## SnGeO4 (C2/m), (001) surface, 22.3 Å film
r2SCAN+D3(BJ) results
surface energy: 0.76 J/m²

## Hf₆CuTe₂(101̄0) (P6̄2m), 6.5 Å slab
r2SCAN results
surface energy: 1.33 J/m²

## LaZn₂GaGe(010) (Imm2), 4.3 Å slab
PBEsol results
surface energy: 1.11 J/m²

## TiV₂C₂(112̄0) (R3̄m), 10.3 Å slab
PBEsol results
surface energy: 3.57 J/m²